rutile SnO2 in P42/mnm, Mn on Sn's site, charge -1, spin 2, about C2h symmetry, nucleus: Sn with 6 O at 2.01 to 2.09 Å, 3.16 Å from the atom with the most spin, mean of 2 alike
functional: hybrid DFT (HSE06)
remark: the isotropic part lacks core polarization
isotropic ¹¹⁹Sn hyperfine coupling a: -47.6 MHz
axial ¹¹⁹Sn hyperfine coupling b (A∥ = a + 2b): -1.51 MHz